DFT results

With hybrid DFT (HSE06), we obtain for Mg$_{4}$ZnSSe$_{4}$ [P1] (remark: doubtful: it includes the strain energy of another functional's geometry) a mixing enthalpy with respect to I$\bar{4}$ Zn$_{5}$SSe$_{4}$ and I$\bar{4}$ Mg$_{5}$SSe$_{4}$ of 6.376 meV/atom. Calculations on Mg2Zn3SSe4 [P1] with hybrid DFT (HSE06) (remark: doubtful: it includes the strain energy of another functional's geometry) yield a mixing enthalpy with respect to I$\bar{4}$ Zn$_{5}$SSe$_{4}$ and I$\bar{4}$ Mg$_{5}$SSe$_{4}$ of 11.47 meV/atom.